Crystal; Symmetry; Functional; Result
AlAuBaGe2; No. 107; DFT-r2SCAN; "minimum gold–aluminum bond distance d_min 2.58 angstrom; minimum gold–germanium bond distance d_min 2.68 angstrom; minimum barium–germanium bond distance d_min 3.50 angstrom"
Ga2Zn2La; No. 129; DFT-r2SCAN; "minimum zinc–gallium bond distance d_min 2.48 angstrom; minimum lanthanum–gallium bond distance d_min 3.28 angstrom"
C12H11Cl2MnN5O; No. 9; r2SCAN+rVV10; "minimum nitrogen–hydrogen bond distance d_min 1.02 angstrom; minimum carbon–hydrogen bond distance d_min 1.08 angstrom; minimum carbon–oxygen bond distance d_min 1.24 angstrom; minimum carbon–nitrogen bond distance d_min 1.29 angstrom; C–C nearest-neighbor distance 1.38 angstrom; minimum manganese–oxygen bond distance d_min 2.15 angstrom"
C13H10Cl2N2PdS; No. 2; r2SCAN+rVV10; "minimum hydrogen–carbon bond distance d_min 1.08 angstrom; N–N nearest-neighbor distance 1.28 angstrom; minimum nitrogen–carbon bond distance d_min 1.37 angstrom; C–C nearest-neighbor distance 1.38 angstrom; minimum carbon–chlorine bond distance d_min 1.73 angstrom; minimum carbon–sulfur bond distance d_min 1.78 angstrom"